Computed values

Compound; System; Functional; Transient electron drift velocity averaged over the initial 50 nm at 20 kV/cm [10⁷ cm/s]; Electron drift mobility in the field direction from Monte Carlo simulation [cm2/V·s]
defect chalcopyrite HgIn2Se4; bands: hse06, direction: fastest, kelvin: 300, field: 20, length: 50; ensemble Monte Carlo (on r²SCAN's valleys corrected by HSE06); 1.10; 840